Computed values

Task: estimate the MEAM (force field) result for Ni3Co3Fe2 (space group P-4m2) ((001) plane strained biaxially by -3%).
Answer: strain energy 18.88 meV atom⁻¹ and average in-plane stress (tensile positive) -9.430 GPa

Q: What does DFT (PBEsol) give for SnGeO4 (space group Cmmm) (+3% uniaxial strain along [001])?
A: The strain energy is 9.325 meV atom⁻¹ and the tension-positive uniaxial stress is 9.179 GPa.

Task: estimate the rigid-ion Morse (force field) result for cubic BTO (space group Pm-3m) (+1.8% [001]/[110] shear strain).
Answer: strain energy 1.692 meV atom⁻¹ and stress in shear 2.349 GPa

Task: estimate the PET-MAD-S 1.6+D3(BJ) (machine-learned potential) result for rutile ZnF2 (space group P42/mnm) (+2.25% shear strain between [001] and [100]).
Answer: strain energy 0.670 meV atom⁻¹ and stress in shear 0.827 GPa

Task: estimate the r2SCAN meta-GGA result for Ba2ZrPbO6 (space group I4/m) (-0.8% biaxial strain in the (001) plane).
Answer: strain energy 1.881 meV atom⁻¹ and average in-plane stress (tensile positive) -2.208 GPa

Task: estimate the MACE-MPA-0 (machine-learned potential) result for Pt2Si (space group P-62m) (+2.4% biaxial strain in the (0001) plane, other dimensions held).
Answer: strain energy 18.71 meV atom⁻¹ and average in-plane stress (tensile positive) 9.124 GPa

Q: What does DFT (PBEsol) give for cubic zinc sulphide ((001) plane strained biaxially by +1%)?
A: The strain energy is 0.979 meV atom⁻¹ and the average in-plane stress (tensile positive) is 0.906 GPa.

Q: What does non-SCC DFTB (tight binding) give for silica (SiO2) (space group Ima2) ((001) plane strained biaxially by -0.8%)?
A: The strain energy is 0.902 meV atom⁻¹ and the average in-plane stress (tensile positive) is -1.074 GPa.